{"formula": "Rh(111) slab with a C₂H₄ adsorbate layer", "case": "supercell area of 1.01 nm²", "xc": "rev-vdW-DF2", "remark": "a forced packing, past saturation", "φ (coverage 7.0 nm⁻²) [eV]": 4.40, "mean net charge per adsorbate from Bader analysis, coverage 7.0 per nm² [e]": -0.19, "φ (coverage 7.9 nm⁻²) [eV]": 4.40, "mean net charge per adsorbate from Bader analysis, coverage 7.9 per nm² [e]": -0.18}
{"formula": "cubic nickel monoaluminide (NiAl)", "sg": "Pm-3m, #221", "case": "freestanding 1.21 nm (110) film, 6-layer slab", "xc": "PBEsol on rescaled r2SCAN geometries", "remark": "this method missed its lab check on elements' work functions", "electron work function [eV]": 4.85}
{"formula": "adlayer of CH₃ on the Si-terminated (111) surface of CoSi₂", "case": "supercell area of 1.12 nm²", "xc": "rev-vdW-DF2", "remark": "the surface itself rearranges; at best metastable in rev-vdW-DF2; a forced packing, past saturation; the thin slab's top layer has slid", "φ (coverage 11.7 nm⁻²) [eV]": 4.03, "mean net charge per adsorbate from Bader analysis, coverage 11.7 per nm² [e]": -0.55}
{"formula": "hexagonal dipalladium silicide (Pd₂Si)", "sg": "P-62m, #189", "case": "freestanding 0.55 nm (0001) film, thickness 3 atomic layers, two mixed Pd/Si surfaces, each cut 1.75 Å above the underlying Pd/Si layer", "xc": "r²SCAN", "remark": "this method missed its lab check on elements' work functions", "electron work function [eV]": 4.55}
{"formula": "pseudomorphic platinum on aluminum (100)", "case": "2 monolayers", "xc": "r2SCAN+rVV10", "E_vac − EF [eV]": 5.86, "shortest interfacial bond length to substrate Al [angstrom]": 2.55, "absolute value of the Hirshfeld-projected spin moment per atom, top layer [Bohr magnetons]": 0.00, "d-band center of the topmost atomic layer (EF = 0) [eV]": -1.79}
{"formula": "cubic platinum (Pt)", "sg": "Fm-3m, #225", "case": "free-standing [110] NW (diameter 1.95 nm), 55-atom repeat unit", "xc": "r2SCAN on rescaled PBEsol geometries", "remark": "this method missed its lab check on elements' work functions", "electron work function [eV]": 5.63}
{"formula": "pseudomorphic platinum on tantalum (110)", "case": "1 ML thick", "xc": "r2SCAN+rVV10", "E_vac − EF [eV]": 4.45, "shortest interfacial bond length to substrate Ta [angstrom]": 2.66, "Bader charge per atom in the first layer [e]": -0.62, "absolute value of the Hirshfeld-projected spin moment per atom, top layer [Bohr magnetons]": 0.00, "d-band center of the topmost atomic layer (EF = 0) [eV]": -2.67}
{"formula": "overlayer of N(CH₃)₂ species on the ZrSi₂(021) slab terminated by Si atoms (bulk axes c < a < b)", "case": "supercell area of 0.92 nm²", "xc": "rev-vdW-DF2", "φ (coverage 4.4 nm⁻²) [eV]": 3.40, "mean net charge per adsorbate from Bader analysis, coverage 4.4 per nm² [e]": -0.76, "φ (coverage 5.5 nm⁻²) [eV]": 3.20, "mean net charge per adsorbate from Bader analysis, coverage 5.5 per nm² [e]": -0.77}
{"formula": "adlayer of N(CH₃)₂ on the Si-terminated (110) surface of Mo₅Si₃", "case": "supercell area of 1.01 nm²", "xc": "rev-vdW-DF2", "remark": "a forced packing, past saturation", "φ (coverage 7.0 nm⁻²) [eV]": 3.21, "mean net charge per adsorbate from Bader analysis, coverage 7.0 per nm² [e]": -0.62}
{"formula": "tetragonal niobium monoarsenide (NbAs)", "sg": "I4₁md, #109", "case": "freestanding 1.77 nm (001) film, asymmetric slab of 12 atomic layers, ordered H adlayer (8.3 atoms/nm²) on the Nb-terminated top surface", "xc": "PBEsol on rescaled r2SCAN geometries", "remark": "this method missed its lab check on elements' work functions", "work function Φ averaged over both faces [eV]": 5.16}
{"formula": "Cl adlayer on the Al-terminated RuAl(100) surface", "case": "supercell area of 1.07 nm²", "xc": "rev-vdW-DF2", "remark": "at best metastable in rev-vdW-DF2; a forced packing, past saturation; lies above a mixture of thinner and denser layers in rev-vdW-DF2", "φ (coverage 13.0 nm⁻²) [eV]": 6.12, "mean net charge per adsorbate from Bader analysis, coverage 13.0 per nm² [e]": -0.77}
{"formula": "orthorhombic nickel monosilicide (NiSi)", "sg": "Pnma, #62", "case": "freestanding 0.84 nm (001) film, atomic layers: 12, termination: Si on Ni (both surfaces), as-cut outer layer spacing: 0.59 Å, adsorbate: H (ordered, top surface), coverage: 5.9 atoms/nm²", "xc": "RPBE on rescaled r2SCAN geometries", "remark": "this method missed its lab check on elements' work functions", "work function Φ averaged over both faces [eV]": 4.55}
{"formula": "an adlayer of atomic I on Ni(111)", "case": "0.85 nm² cell", "xc": "rev-vdW-DF2", "φ (coverage 8.3 nm⁻²) [eV]": 4.74, "mean net charge per adsorbate from Bader analysis, coverage 8.3 per nm² [e]": -0.16}
{"formula": "cubic iridium (Ir)", "sg": "Fm-3m, #225", "case": "freestanding 1.78 nm (111) film, slab of 8 atomic layers, ordered O adlayer (7.8 atoms/nm²) on the top surface", "xc": "RPBE on rescaled r2SCAN geometries", "remark": "this method missed its lab check on elements' work functions", "work function Φ averaged over both faces [eV]": 5.60}
{"formula": "tetragonal tantalum monophosphide (TaP)", "sg": "I4₁md, #109", "case": "free-standing [110] NW (diameter 0.41 nm), 4-atom Ta₂P₂ repeat unit", "xc": "PBEsol on rescaled r2SCAN geometries", "remark": "this method missed its lab check on elements' work functions", "electron work function [eV]": 4.64}
{"formula": "one Cs atom on free-standing graphene with a 21.8° tilt boundary of pentagons and heptagons", "case": "where it lands, in a periodic sheet of 96 atoms", "xc": "r2SCAN+rVV10", "WF, atom side [eV]": 3.13}
{"formula": "pseudomorphic hafnium on niobium (100)", "case": "2 monolayers", "xc": "r2SCAN+rVV10", "E_vac − EF [eV]": 3.92, "shortest interfacial bond length to substrate Nb [angstrom]": 2.99, "Bader charge per atom in the first layer [e]": 0.51, "absolute value of the Hirshfeld-projected spin moment per atom, top layer [Bohr magnetons]": 0.39, "d-band center of the topmost atomic layer (EF = 0) [eV]": 1.78}
{"formula": "Br/Mo(110) with 14.3 Br atoms nm⁻² adsorbed on the originally clean surface", "case": "0.84 nm² supercell", "xc": "r2SCAN+rVV10", "remark": "a rebuilt layer, which a real surface needn't reach; this method missed its lab check on level shifts", "φ [eV]": 5.97, "change in surface work function compared with the surface before modification [eV]": 1.31}
{"formula": "N/Al(110) with 2.2 N atoms nm⁻² adsorbed on the originally clean surface", "case": "0.90 nm² supercell", "xc": "rev-vdW-DF2//r2SCAN+rVV10", "remark": "a rebuilt layer, which a real surface needn't reach; r2SCAN+rVV10 missed its lab check on level shifts", "φ [eV]": 4.24, "change in surface work function compared with the surface before modification [eV]": -0.02}
{"formula": "tetragonal tantalum monoarsenide (TaAs)", "sg": "I4₁md, #109", "case": "free-standing [100] NW (diameter 1.64 nm), 42-atom Ta₂₁As₂₁ repeat unit", "xc": "r²SCAN", "remark": "this method missed its lab check on elements' work functions; partly reconstructed from the ideal cut; magnetic here, unlike the bulk, perhaps spuriously", "electron work function [eV]": 3.91}
{"formula": "CN-covered Al/Rh-terminated RhAl(110)", "case": "supercell area of 1.01 nm²", "xc": "rev-vdW-DF2", "remark": "may be far too high, as forms that rebuild the surface were set aside", "φ (coverage 11.9 nm⁻²) [eV]": 8.29, "mean net charge per adsorbate from Bader analysis, coverage 11.9 per nm² [e]": -0.70, "φ (coverage 13.8 nm⁻²) [eV]": 8.82, "mean net charge per adsorbate from Bader analysis, coverage 13.8 per nm² [e]": -0.58}
{"formula": "atomic Si adlayer on Ru(10-11)", "case": "supercell area of 0.93 nm²", "xc": "rev-vdW-DF2", "φ (coverage 9.7 nm⁻²) [eV]": 5.10, "mean net charge per adsorbate from Bader analysis, coverage 9.7 per nm² [e]": 0.34, "φ (coverage 11.9 nm⁻²) [eV]": 5.18, "mean net charge per adsorbate from Bader analysis, coverage 11.9 per nm² [e]": 0.30, "φ (coverage 15.1 nm⁻²) [eV]": 5.04, "mean net charge per adsorbate from Bader analysis, coverage 15.1 per nm² [e]": 0.25}
{"formula": "tetragonal dimolybdenum nitride (Mo₂N)", "sg": "I4₁/amd, #141", "case": "free-standing [100] NW (diameter 0.57 nm), 9-atom Mo₆N₃ repeat unit", "xc": "r²SCAN", "remark": "this method missed its lab check on elements' work functions; partly reconstructed from the ideal cut; magnetic here, unlike the bulk, perhaps spuriously; counted from a Fermi level inside its gap", "electron work function [eV]": 3.87}
{"formula": "layer of adsorbed SiF on the Si-terminated PtSi(011) slab (axes labelled so that b < a < c)", "case": "supercell area of 1.58 nm²", "xc": "rev-vdW-DF2", "remark": "the surface itself rearranges; at best metastable in rev-vdW-DF2; a forced packing, past saturation", "φ (coverage 12.7 nm⁻²) [eV]": 6.44, "mean net charge per adsorbate from Bader analysis, coverage 12.7 per nm² [e]": 0.19}